DFT results

LAK + Landauer transport gives the symmetrical Σ = 13 (510)[001] tilt boundary in f.c.c. silver (remark: the same calculation in r2SCAN missed its lab check) a RA of 0.114 fΩ m², a mean electron reflectivity of 8.96 % and a Landauer G/A of 0.7890 ×10¹⁵ S/m². r2SCAN + Landauer transport gives the Σ19 (32-50)[0001] symmetric tilt grain boundary in hcp Zr (remark: this method missed its lab check; a lower structure may exist; may depend on the cell's size; the boundary changed form in its last relaxation) a RA of 2.71 fΩ m², a mean electron reflectivity of 56.9 % and a Landauer G/A of 0.2099 ×10¹⁵ S/m². r2SCAN + Landauer transport predicts that the twin boundary in TaN (WC-type, twin plane (40-43)) (remark: this method missed its lab check on pure metals' clean boundaries; a lower structure may exist; sensitive to the cell, as the crystal has few channels) has a RA of 96.8 fΩ m², a mean electron reflectivity of 75.6 % and a Landauer G/A of 0.007810 ×10¹⁵ S/m². r2SCAN + Landauer transport gives the TaN(111)/Ir(111) contact (N-terminated rock-salt TaN, fcc Ir) (bottom layer named first, 3:4 surface-cell coincidence, residual strain ≤ 0.5%, close-packed rows at 30° to those of the preceding crystal) (remark: this method missed its lab check on sharp joins of pure metals; an idealized interface; a layer is distorted or partly rebuilt) a RA of 8.48 fΩ m², an avg. electron reflectance as seen from the bottom TaN side of 93.4 %, a mean electron reflection probability for incidence from the upper Ir of 94.1 % and a Landauer G/A of 0.1106 ×10¹⁵ S/m². r2SCAN + Landauer transport predicts that the L12 Al3Sc(111) / one sheet of h-BN / L12 Al3Sc(111) junction (listed from the bottom up, matched at 3:16:3 surface cells, each crystal's close-packed rows turned from the last one's by 30° then 30°, the two leads aligned, taking the sheet's zigzag rows) (remark: this method missed its lab check on sharp joins of pure metals; an idealized interface) has a RA of 31.8 fΩ m², a mean electron reflectivity of 94.5 % and a Landauer G/A of 0.02977 ×10¹⁵ S/m².